Simulation summary

At the HSE06 level, gallium-site rhodium in monoclinic gallia (charge +1, spin 1/2, on the Ga site with 6 O at a mean 2.00 Å, about Cs symmetry, nucleus: Rh with 6 O at 1.93 to 2.03 Å, part of the defect and with the most spin) (remark: transition-metal guests' couplings missed their lab check; the orbital term is left out, and may be large) shows an isotropic ¹⁰³Rh hyperfine coupling a of 39.1 MHz and an axial ¹⁰³Rh hyperfine coupling b (A∥ = a + 2b) of 22.6 MHz.
At the DD-r2SCAN level, Ru on In's site in zinc-blende InP (space group F-43m) (net spin 0 μB at charge +1 and 1 μB at charge 0) shows a mass-weighted displacement ΔQ between the charge states (+1/0) of 2.44 amu^½ Å and a largest displacement of an atom between the charge states (+1/0) of 0.13 Å.
According to r²SCAN, Sb on Al's site in AuAl2 (space group Fm-3m) (remark: not checked against measurements) has a solution energy (against bulk Sb and bulk Al) of 1.32 eV.
According to HISS, a Ge dangling bond (backed by three Si) with added OH near the interface of SiO2 on relaxed Si0.75Ge0.25(001) (distance from interface 2 into the Si0.75Ge0.25: 0.6 Å) (remark: one site in one model; the site was built around H, so may be tight; a lower structure may be missing; the passivant doesn't stay bonded at the defect; the defect moves or rebonds away from this site; its rebonding leaves an atom further out short of a bond; its depth differs with its charge; not checked against measurements) has a binding energy (positive if bound) relative to a free OH radical (charge -1 before and after) of 2.28 eV.